[r²SCAN+rVV10] BaSiF6 (R-3m): enthalpy of formation = -3.89 eV per atom [measured: formation enthalpy -2894 kJ/mol (298 K)]
[r²SCAN+rVV10] orthorhombic Ga2AuLa (Cmcm): enthalpy of formation = -0.79 eV per atom
[DFT (PBE)] rhombohedral HoCsTe2 (R-3m): enthalpy of formation = -1.38 eV per atom
[r2SCAN meta-GGA] orthorhombic FeUSi (Pnma): enthalpy of formation = -0.36 eV per atom
[DFT (PBE)] monoclinic Al2Be2O5 (C2/c): enthalpy of formation = -2.78 eV per atom
[r²SCAN+rVV10] RbAc2AgPo4 (Cmcm): enthalpy of formation = -1.24 eV per atom
[r²SCAN+rVV10] NaSbBr6 (R3): enthalpy of formation = -0.80 eV per atom
[r²SCANh] tetragonal LaRbF4 (P4/mmm): enthalpy of formation = -4.03 eV per atom